At the r2SCAN level, wurtzite Ga0.75Sc0.25N with Al on 33.3% of the cation sites (stress-free, one quasi-random Ga20Al16Sc12N48 cell, uniform polarization reversal through the layered hexagonal structure) (remark: not checked against measurements) shows a ferroelectric switching barrier of 220.4 meV per formula unit and an energy of the switched state referenced to the as-built state, dopants staying on the same sites of 2.4 meV per formula unit.
According to r²SCAN+rVV10, wurtzite AlN alloyed with Sc at 41.7% of the cation sites ((0001) film, equibiaxial strain +1%, one SQS realization (Al28Sc20N48), lowest unconstrained path found for polarization switching in 48 f.u.) (remark: not checked against measurements) has a ferroelectric switching barrier of 45.0 meV per formula unit.
At the HSE06 on r²SCAN+rVV10 geometries level, Pca2₁ ZrO2 with 6.25% Ge on the cation sites ((001)-oriented film at -1% epitaxial strain, biaxial, one Zr30Ge2O64 special quasirandom structure, uniform switching through the t-phase) (remark: not checked against measurements) shows a ferroelectric switching barrier of 21.4 meV per formula unit.
At the LDA level, wurtzite AlN with Lu on 8.33% of the cation sites ((0001) film at +3% biaxial strain, one quasi-random Al44Lu4N48 cell, lowest unconstrained path found for polarization reversal in 48 formula units) (remark: not checked against measurements) shows a ferroelectric switching barrier of 65.8 meV per formula unit.